homogeneous gas reaction WO2Cl2 + HF → WO(OH)Cl2F (addition route) by CCSD(T)//ωB97X-D3(BJ) (remark: not checked against measurements; part of the path wasn't followed, so the barrier may be higher; its basis overbinds saddles with such heavy atoms, so the barrier is probably too low) -> activation enthalpy at 298 K (from separated reactants, singlet path) 37.2 kJ/mol
ligand-exchange pathway from Ta(CH3)3Cl2 + GeH4 to TaH(CH3)3Cl + GeH3Cl in the gas phase by CCSD(T)//ωB97X-D3(BJ) (remark: not checked against measurements; its basis overbinds saddles with such heavy atoms, so the barrier is probably too low) -> activation enthalpy at 298 K (from separated reactants, singlet path) 129.2 kJ/mol
the gas-phase protolysis TaH3Cp2 + CH3OH → TaH2(CH3O)Cp2 + H2 by PBE0-D3(BJ)//ωB97X-D3(BJ) (remark: the same calculation in ωB97M-V missed its lab check on activation energies) -> activation enthalpy at 298 K (from separated reactants, singlet path) 124.9 kJ/mol
TaH2(CH3O)3 + H2 → TaH3(CH3O)2 + CH3OH (gas-phase protonolysis) by r²SCAN-D4//ωB97X-D3(BJ) (remark: the same calculation in ωB97M-V missed its lab check on activation energies; the saddle lies below the separated products) -> activation enthalpy at 298 K (from separated reactants, singlet path) 107.0 kJ/mol
gas-phase oxidative addition of CH3CH2I to Pt(CH2CHCH2)2 to form Pt(CH2CHCH2)2(C2H5)I by r²SCAN-D4//ωB97X-D3(BJ) (remark: the same calculation in ωB97M-V missed its lab check on activation energies; backside and radical paths weren't searched) -> activation enthalpy at 298 K (from separated reactants, singlet path) 113.6 kJ/mol
gas-phase ligand exchange VOCl3 + (CH3)2NNH2 → VO(CH3N(CH3)NH)Cl2 + HCl by PW6B95-D3(BJ)//ωB97X-D3(BJ) (remark: the same calculation in ωB97M-V missed its lab check on activation energies) -> activation enthalpy at 298 K (from separated reactants, singlet path) -11.9 kJ/mol
protolysis reaction TaF5(g) + CH3C(O)OH(g) → Ta(CH3C(O)O)F4(g) + HF(g) by r²SCAN-D4//ωB97X-D3(BJ) (remark: the same calculation in ωB97M-V missed its lab check on activation energies; the saddle lies below the separated products) -> activation enthalpy at 298 K (from separated reactants, singlet path) -25.2 kJ/mol
the gas-phase reaction Ru(C2H5)Cp(CO) + Si(NH2)(OSiH3)3 → RuH(NHSi(OSiH3)3)(C2H5)Cp(CO), second reactant: a molecular model of an amino group on oxide; surface modeled: silicon oxynitride by r²SCAN-D4//ωB97X-D3(BJ) (remark: not checked against measurements) -> activation enthalpy at 298 K (from separated reactants, singlet path) 45.5 kJ/mol